Computed values

When Ta6B4C5 in C2/m is calculated with r²SCAN, the bulk modulus is 320 GPa. We ran r²SCAN on NiPd3Si4 in Pm and found that its bulk modulus is 167 GPa. We ran r²SCAN on IrOs₂O₆ in Pnnm, No. 58 and found that its bulk modulus is 295 GPa. When high-pressure clinoenstatite (MgSiO3) in C2/c is calculated with r²SCAN, the bulk modulus is 121 GPa. In experiments on MgSiO3 (C2/c), the bulk modulus is 104 GPa (clinoenstatite HP-C2/c, high-pressure phase). We ran r²SCAN on K₄CaI₆ in R3̄c, No. 167 and found that its bulk modulus is 12 GPa. We ran r²SCAN on CaY₁₂Zr₂TcO₂₄ in R3̄, No. 148 and found that its bulk modulus is 148 GPa. When IrIn₂ in Fddd, No. 70 is calculated with r²SCAN, the bulk modulus is 123 GPa. When Zn6In5GaAs6Te6 in Pm is calculated with r²SCAN+rVV10, the bulk modulus is 56 GPa.